Calculations on a Sn substitutional on In in Ti2InN [R-3m] (substitution level 1/7) with PET-OMat-S (machine-learned potential) yield a substitution energy of 0.0 eV.
Calculations on a Ni substitutional on Pt (site 1 of 2) in Ti6Pt7Al16 [Fm-3m] (substitution level 1/7) with MS-PBEl yield a substitution energy of 1.2 eV.
With DFT (PBEsol), we obtain for an Ir substitutional on W in WAl12 [Im-3] (substitution level 1/4) (remark: doubtful) a substitution energy of -1.6 eV.
Calculations on a Mo substitutional on Ta (site 3 of 4) in TaW [P-1] (substitution level 1/16) with DFT (PBEsol) yield a substitution energy of -0.4 eV.
Calculations on a La substitutional on Sr in Sr2Pd6BSi [R-3m] (substitution level 1/8) with SOGGA yield a substitution energy of -0.8 eV.
Calculations on a Fe substitutional on Ti in LiNbO3-type ZnTiO3 [R3c] (substitution level 1/8) with r2SCAN-L (remark: doubtful: it includes the strain energy of another functional's geometry) yield a substitution energy of 6.4 eV.
With PET-OMat-S (machine-learned potential), we obtain for a Sb substitutional on N (next to 1 P) in Zn2PN3 [Cmc21] (substitution level 1/18) a substitution energy of 5.3 eV.
Calculations on a Li substitutional on Pd in Cu3Au-type PdCu3 (substitution level 1/8) with DFT (PBEsol) (remark: doubtful) yield a substitution energy of 0.2 eV.
Calculations on a Co substitutional on Si in ZrNi2Si2 [I4/mmm] (substitution level 1/10) with DFT (PBEsol) yield a substitution energy of 2.2 eV.
With PET-OMAD-S (machine-learned potential), we obtain for Ti substituting for Sc in Sc4Zr [C2/m] (1 in 24) a substitution energy of 0.3 eV.
With r2SCAN+SOC, we obtain for a Zr substitutional on Pd (site 3 of 3) in tetragonal PdS (substitution level 1/16) a substitution energy of -2.4 eV.
With DFT (r2SCAN), we obtain for an Ag substitutional on Ti in Ti2GaN [P63/mmc] (substitution level 1/16) a substitution energy of 3.5 eV.